DFT results

We ran LDA on chalcopyrite CuGaSe2 (space group I-42d) and found that its ΔHf is -0.46 eV per atom. In experiments on CuGaSe2 (I-42d), the formation enthalpy is -316.6 kJ/mol.

When In2Al3As5 (space group No. 5) is calculated with PBE, the ΔHf is -0.39 eV per atom.

We ran r2SCAN on In2GaNAs2 (space group No. 156) (remark: doubtful: it includes the strain energy of another functional's geometry) and found that its ΔHf is 0.04 eV per atom.

We ran vdW-DF-cx on SnO2 (space group No. 20) (remark: doubtful: it includes the strain energy of another functional's geometry) and found that its ΔHf is -1.13 eV per atom. Experiment gives SnO2 (rutile, P42/mnm) a formation enthalpy of -138.8 kcal/mol.

We ran MACE-MPA-0 (machine-learned potential) on Tl3ClBr2 (space group P-6m2) and found that its ΔHf is -1.03 eV per atom.

We ran PBEsol on InAlPSb (space group P3m1) and found that its ΔHf is -0.18 eV per atom.

When Pd4SiGe3 (space group No. 6) is calculated with SevenNet-l3i5 (machine-learned potential), the ΔHf is -0.48 eV per atom.

We ran LDA on FeNiB2 (space group No. 38) and found that its ΔHf is -0.43 eV per atom.

When SrRuO3 (space group No. 140) is calculated with PBEsol, the ΔHf is -1.87 eV per atom.

We ran PBE on skutterudite-type NiSb3 and found that its ΔHf is -0.05 eV per atom.

We ran PBE on AlBP2 (space group No. 115) and found that its ΔHf is -0.30 eV per atom.

When Ga5P4As (space group No. 160) is calculated with r2SCAN (remark: doubtful: it includes the strain energy of another functional's geometry), the ΔHf is -0.50 eV per atom.

We ran SCAN on Ag2PbPBr (space group No. 65) and found that its ΔHf is 0.05 eV per atom.

We ran PBEsol on W4CoNi (space group No. 166) and found that its ΔHf is 0.75 eV per atom.

When SiGe (space group No. 25) is calculated with MACE-MPA-0 (machine-learned potential), the ΔHf is 0.02 eV per atom.

When Pt2NCl (space group No. 115) is calculated with PBEsol, the ΔHf is 0.29 eV per atom.